Computed values

Calculations on a surface Hf atom (bonded to 6 O, and to F of the adsorbate; 4.0 Å below the adsorbate-free surface's top heavy atom) beside reacted ClF3 (split into ClF2 (on Hf) and F (on Hf)) on HfO$_{2}$ (amorphous, 6.7 surface F per nm²) (coverage 0.84 per nm²) with r2SCAN ΔSCF on r2SCAN+rVV10 geometries (remark: its lab check passed, but had no case like this; one small patch, and a learned potential made the glass; the surface is metastable, as it has a lower form; other products may be lower; less sure for a transition metal in a compound) yield a Hf 4f7/2 core-level shift with respect to the substrate line of 0.01 eV, a Hf 4f7/2 CLS in the initial-state approximation, relative to the substrate peak of -0.06 eV and a Hf 4f7/2 XPS shift due to final-state effects, measured from the substrate's own peak of 0.07 eV.